## PbZn2Te3 [Imm2], on the lattice of HgZn2Te3
r2SCAN meta-GGA results
remark: without LO-TO splitting
highest zone-center phonon frequency: 209 cm-1

## ZnAl3 [P-6m2]
DFT (PBEsol) results
remark: without LO-TO splitting
highest zone-center phonon frequency: 284 cm-1

## rhombohedral AuCaH₃ [R3m, rhombohedral]
DFT-LDA results
remark: doubtful: it relaxed to a cell whose proportions differ from the given one's by over 8%; without LO-TO splitting
highest zone-center phonon frequency: 1747 cm-1

## cubic ordered Ta₀.₇₅Nb₀.₂₅CoGe [P4̄3m, cubic], [110] axis strained uniaxially by +0.5%
HSE12 results
remark: without LO-TO splitting
highest zone-center phonon frequency: 328 cm-1

## Be3ZnSeTe3 [R3m]
r2SCAN meta-GGA results
remark: without LO-TO splitting
highest zone-center phonon frequency: 529 cm-1

## tetragonal ordered GaP₀.₂₅As₀.₅Sb₀.₂₅ [P4̄2m, tetragonal]
GFN1-xTB (tight binding) results
remark: without LO-TO splitting
highest zone-center phonon frequency: 280 cm-1

## orthorhombic NiTi₂B₂ [Cmmm, orthorhombic]
HSE06 hybrid DFT results
remark: without LO-TO splitting
highest zone-center phonon frequency: 864 cm-1

## monoclinic CdAsP [C2, monoclinic]
DFT (PBEsol) results
remark: without LO-TO splitting
highest zone-center phonon frequency: 431 cm-1

## orthorhombic Cu₂Ba₃O₅ [Immm, orthorhombic]
r2SCAN meta-GGA results
remark: without LO-TO splitting
highest zone-center phonon frequency: 483 cm-1

## tetragonal ThHfCl₈ [I4̄m2, tetragonal], under biaxial strain of +0.5% in the (110) plane
r2SCAN meta-GGA results
remark: without LO-TO splitting
highest zone-center phonon frequency: 347 cm-1

## trigonal ordered Ba₀.₅Sr₀.₅CaOSe [P3m1, trigonal]
HSE06 hybrid DFT results
remark: without LO-TO splitting
highest zone-center phonon frequency: 558 cm-1

## rhombohedral ordered ZnS₀.₂Te₀.₈ [R3m, rhombohedral]
r2SCAN meta-GGA results
remark: without LO-TO splitting
highest zone-center phonon frequency: 306 cm-1

## trigonal Bi₂CoO₆ [P3̄1m, trigonal], [0001] axis strained uniaxially by +0.8%
r2SCAN meta-GGA results
remark: without LO-TO splitting
highest zone-center phonon frequency: 510 cm-1

## rhombohedral ordered ZnS₀.₅Te₀.₅ [R3m, rhombohedral], +3.6% shear deformation between [0001] and [11̄00]
DFT (PBEsol) results
remark: without LO-TO splitting
highest zone-center phonon frequency: 322 cm-1

## trigonal ordered Ga₂.₅Al₀.₅NP₂ [P3m1, trigonal], biaxially strained by +1.6% in the (112̄0) plane, cell otherwise fixed
DFT (PBEsol) results
remark: without LO-TO splitting
highest zone-center phonon frequency: 595 cm-1

## trigonal Pt₃WS₈ [P3̄m1, trigonal]
rVV10 results
remark: without LO-TO splitting
highest zone-center phonon frequency: 335 cm-1

## trigonal IrCsS₂ [P3̄m1, trigonal]
SevenNet-l3i5 (machine-learned potential) results
remark: without LO-TO splitting
highest zone-center phonon frequency: 313 cm-1

## orthorhombic SnSbSe [Pmn2₁, orthorhombic]
DFT (PBEsol) results
remark: without LO-TO splitting
highest zone-center phonon frequency: 202 cm-1

## orthorhombic ordered In₀.₇₅Al₀.₂₅Sb₀.₂₅P₀.₇₅ [Pmm2, orthorhombic]
PET-OMAD-S (machine-learned potential) results
remark: without LO-TO splitting
highest zone-center phonon frequency: 390 cm-1

## monoclinic ordered CuIn₀.₅Ga₀.₅SeTe [C2, monoclinic], biaxially strained by +3% in the (001) plane, cell otherwise fixed
r2SCAN meta-GGA results
remark: without LO-TO splitting
highest zone-center phonon frequency: 195 cm-1

## Na2AgAsS4 [I-4]
MACE-MPA-0 (machine-learned potential) results
remark: without LO-TO splitting
highest zone-center phonon frequency: 354 cm-1

## monoclinic AlGa₂N₂P [Cm, monoclinic]
PET-OMAD-S (machine-learned potential) results
remark: without LO-TO splitting
highest zone-center phonon frequency: 650 cm-1

## orthorhombic iron monoaluminide (FeAl) [Imma, orthorhombic], under biaxial strain of +2% in the (001) plane
DFT (PBEsol) results
remark: without LO-TO splitting
highest zone-center phonon frequency: 381 cm-1

## In3Al2Bi2 [C2/m]
DFT (PBEsol) results
remark: without LO-TO splitting
highest zone-center phonon frequency: 327 cm-1

## tetragonal BiTaO₅ [P4/n, tetragonal]
DFT (PBEsol) results
remark: without LO-TO splitting
highest zone-center phonon frequency: 769 cm-1

## orthorhombic CuLaSe₂ [Pmma, orthorhombic], lattice parameters set to LaCuS₂ values
r2SCAN meta-GGA results
remark: without LO-TO splitting
highest zone-center phonon frequency: 306 cm-1

## trigonal ordered ZnSe₀.₅Te₀.₅ [P3m1, trigonal], external pressure of 1 GPa
Stillinger-Weber (force field) results
remark: without LO-TO splitting
highest zone-center phonon frequency: 325 cm-1

## tetragonal CuScMg [I4mm, tetragonal]
DFT (PBEsol) results
remark: without LO-TO splitting
highest zone-center phonon frequency: 254 cm-1

## tetragonal La₂MgSiO₆ [I4/m, tetragonal], biaxially strained by +2.4% in the (001) plane, cell otherwise fixed
r2SCAN meta-GGA results
remark: without LO-TO splitting
highest zone-center phonon frequency: 733 cm-1

## hexagonal titanium(II) sulfide (TiS) [P6₃/mmc, hexagonal], biaxially strained by -2.4% in the (101̄0) plane, cell otherwise fixed
DFT-LDA results
remark: without LO-TO splitting
highest zone-center phonon frequency: 409 cm-1

## PdNiIn2 [Fm-3m]
PET-OMAD-S (machine-learned potential) results
remark: without LO-TO splitting
highest zone-center phonon frequency: 160 cm-1

## tetragonal AlCu₂BSe₄ [I4̄, tetragonal], [001] axis strained uniaxially by -1.5%
PET-MAD-S 1.6 (machine-learned potential) results
remark: without LO-TO splitting
highest zone-center phonon frequency: 528 cm-1